Calculated properties

compound & space group & case & theory & remark & surface energy [J/m²] \\
\hline
Fe7Ir & I4/mmm & (100) surface, 4.0 Å film & r2SCAN+rVV10 & doubtful: it includes the strain energy of another functional's geometry & 2.80 \\